Computed values

formula & space group & case & functional & result \\
\hline
Lu2BeO4 & Fd-3m & - & r2SCAN meta-GGA & enthalpy of formation -3.16 eV/atom \\
CaZnHf$_{2}$N$_{4}$ & P2/m & - & r2SCAN meta-GGA & enthalpy of formation -1.48 eV/atom \\
γ-CuBr & F-43m & (110) facet & r2SCAN meta-GGA & surface energy σ 0.09 J/m^2 \\
Mg$_{3}$Ga$_{2}$O$_{4}$ & P2$_{1}$/m & - & r2SCAN meta-GGA & enthalpy of formation -2.32 eV/atom \\
Pd$_{2}$HfO$_{6}$ & Pc & - & r2SCAN meta-GGA & calculated density 8.35 g/cm3; formation energy with respect to competing phases 44 meV per atom; cohesive energy 5.03 eV/atom \\
GeSi2P4 & P-1 & - & r²SCAN+rVV10 & average volume per atom 16.8 Å^3/atom \\
BaSn2O5 & R-3m & - & r2SCAN meta-GGA & net magnetic moment μ 0.00 μ_B/atom \\
V$_{11}$Co$_{3}$ & P6/mmm & - & r2SCAN meta-GGA & average volume per atom 12.6 Å^3/atom \\